Q: What does HISS give for a tin dopant on an antimony site (site 1 of 5) in In2Ga4PSb5 (space group P3m1, trigonal) (1 out of 20)?
A: The calculated gap between filled and empty levels is 0.000 eV.

Q: What does r2SCAN give for a (001) thin film of HfGe (thickness ≈ 10 Å, Si substituted for the outermost Ge)?
A: The work function is 3.6 eV.

Q: What does PBEsol+DMFT give for a neutral cobalt vacancy defect in Fe4CoPd2Ni (space group P4/mmm, tetragonal) (simulation box of 32 atoms)?
A: The largest lasting moment of a d shell in the paramagnet is 2.512 μB and the largest instantaneous moment of a d shell is 2.748 μB.

Q: What does rigid-ion Morse (force field) give for ZrTiO4 (space group P21) (remark: doubtful)?
A: The volume is 11 Å³ per atom.

Q: What does PBEsol give for the (100) surface of TiNbMoCo (space group Imm2) (8.0 Å film)?
A: The surface energy is 2.8 J/m².

Task: estimate the BLYP result for a neutral Y interstitial in Y3ZrO (space group Pm-3m) (40-atom cell, from the pure elements) (remark: doubtful: it includes the strain energy of another functional's geometry).
Answer: defect formation energy 4.2 eV

Q: What does N12 give for the Cd3Zn2S3Te2 (100) surface (space group I-4m2, tetragonal) (4.2 Å thick film)?
A: The ionization potential is 5.0 eV.

Task: estimate the r2SCAN result for a silicon dopant on a gallium site (next to 1 N) in Ga3N2P (space group P3m1, trigonal) (1 out of 12).
Answer: lattice constant a 3.401 Å, lattice constant c 8.419 Å, mean distance from the doped site to its nearest neighbour 1.775 Å and change in volume per atom -0.059 %

Task: estimate the HSE06 result for the (110) surface of Au3Sn2Sb2 (space group C2/m) (8.1 Å film).
Answer: density of states within about 0.2 eV of the Fermi level 0.352 states/eV per atom

Task: estimate the rVV10 result for a sulfur dopant on a selenium site (site 2 of 4) in TaPt3Se8 (space group P-3m1, trigonal) (1 out of 24).
Answer: substitution energy -0.2 eV

Task: estimate the HISS result for the Cs3Ag2Cl3Br2 (100) surface (space group I4/mmm, tetragonal) (7.7 Å thick film).
Answer: calculated band gap 4.1 eV

Task: estimate the MS-B86bl result for a (001) film of Sr2SbBr (about 10 Å thick ({100} on the underlying cubic axes), with Bi for the outermost Sb).
Answer: electron affinity 2.5 eV